DFT results

With DFT-PBE, we obtain for LiHfZr2 in Pmm2 a density of states within about 0.2 eV of the Fermi energy of 1.216 states/eV per atom.
Calculations on orthorhombic Ta2WMo2 in Fmmm (biaxially strained by -1.5% in the (001) plane) with DFT-PBEsol yield a density of states within about 0.2 eV of the Fermi energy of 0.534 states/eV per atom, a strain energy of 9.842 meV per atom and a mean in-plane stress (negative in compression) of -6.448 GPa.
With WC, we obtain for cubic AlFe2Si in Fm-3m a density of states within about 0.2 eV of the Fermi energy of 0.777 states/eV per atom and an average Fermi velocity of 3.209 10⁵ m/s.
Calculations on fcc Mg with RPBE yield a density of states within about 0.2 eV of the Fermi energy of 0.473 states/eV per atom, an average Fermi velocity of 11.45 10⁵ m/s, a Hill-averaged shear modulus GH of 14.94 GPa, a Young's modulus (Voigt–Reuss–Hill average) of 38.54 GPa, an elastic stiffness coefficient c11 of 42.52 GPa and an elastic stiffness coefficient c12 of 24.49 GPa. In experiments on Mg (P63/mmc), the shear modulus is 17.2 GPa (293 K, isotropic aggregate). In experiments on Mg (hcp, P63/mmc), the Young's modulus is 44.8 GPa.
With DFT (LDA), we obtain for TiNbCAl in R3m (on the lattice of TiNbCSi) a density of states within about 0.2 eV of the Fermi energy of 0.341 states/eV per atom and an average Fermi velocity of 3.345 10⁵ m/s.
With rev-vdW-DF2, we obtain for trigonal PbGe2C in P3m1 (at 0.5 gigapascals) a density of states within about 0.2 eV of the Fermi energy of 0.504 states/eV per atom.
With DFT-PBEsol, we obtain for LuMg2 in Fd-3m a density of states within about 0.2 eV of the Fermi energy of 0.935 states/eV per atom.
With DFT-PBE, we obtain for rhombohedral Hf3Nb3SnSb in R3 a density of states within about 0.2 eV of the Fermi energy of 1.246 states/eV per atom.